Calculated properties

At the DFT (PBEsol) level, Al1 Hf2 Zn1 (P4/mmm) shows a density of states within about 0.2 eV of the Fermi level of 0.779 states/eV per atom, a mean Fermi velocity of 3.718 10⁵ m/s, a shear modulus (Hill average) of 53.55 GPa, a Young's modulus (Hill average) of 139.6 GPa, an energy relative to the Pmmm structure of -6.73 meV/atom and a Poisson's ratio (Hill average) of 0.303.
At the DFT (PBEsol) level, Al6 As1 P3 Sb2 (P3m1) shows a shear modulus (Hill average) of 37.25 GPa, a Young's modulus (Hill average) of 94.88 GPa, an elastic constant C11 of 125.7 GPa, an elastic constant C12 of 43.82 GPa and an elastic constant C13 of 37.53 GPa.
According to PBE0, As1 Na3 S4 (Pmn21) (in the Ag3AsS4 lattice) has a theoretical smallest direct gap of 3.717 eV.
At the DFT (PBEsol) level, Bi2 N2 Pb3 Sr3 (P-3m1) (under 2 GPa pressure) shows a volume of 25.7 Å³/atom.
According to SG4, Ag1 Au1 Br6 Cs8 (Immm) has a theoretical band gap of 2.37 eV.
According to DFT (PBEsol), C1 In1 Ti2 (R-3m) has an energy of formation of -0.73 eV/atom.
At the DFT-LDA level, Pb2SnS3 (Pmmn) shows an energy relative to the Immm structure of 1.32 meV/atom, a shear modulus (Hill average) of 35.65 GPa, a Young's modulus (Hill average) of 89.73 GPa, a Poisson's ratio (Hill average) of 0.259, a longitudinal speed of sound in a polycrystal of 3.881 km/s and a transverse speed of sound in a polycrystal of 2.214 km/s.
According to DFT (PBEsol), Zn4TaNbO9 (P3c1) has a mean electron mass of 0.57 m_e.